Simulation summary

| formula | symmetry | case | method | atomic volume [Å^3/atom] |
|---|---|---|---|---|
| tetragonal FrCsPtH2 | P4/nmm | m/n superlattice, m = 4, n = 4 | DFT-r2SCAN | 27 |